- NiPt7GeSi7 (space group Pm, No. 6): DFT (r2SCAN) electronic DOS in a window of about ±0.4 eV centered on the Fermi energy 0.242 states/eV per atom, alloy formation enthalpy from the Pm parent compounds Ni8GeSi7 and Pt8GeSi7 1.900 meV per atom